(10-10) surface of GaN, capped with one OH per top-layer Ga and one H per top-layer N, after uptake of 1.0 HF per nm², lateral cell area of 0.99 nm²
functional: RPBE//r²SCAN+rVV10
remark: a rebuilt layer, which a real surface needn't reach
surface-modification-induced change in vacuum level relative to the electrostatic potential at the slab center: 0.06 eV